First-principles data

formula & case & functional & core-level Ir 4f7/2 binding energy (from the Fermi level, calibrated to one measured line) [eV] & core-level Ir 4f7/2 binding-energy shift (relative to the substrate's own line) [eV] \\
\hline
Ir(111) with one fcc-bound O atom per four top-layer Ir atoms (2×2 periodicity) & surface Ir atom (bonded to 9 Ir, and to O of the adsorbate; 1.2 Å below the adsorbate-free surface's top heavy atom) beside intact adsorbed H2O, at a coverage of 0.98/nm² & RPBE ΔSCF on r²SCAN+rVV10 geometries & 60.44 & -0.37 \\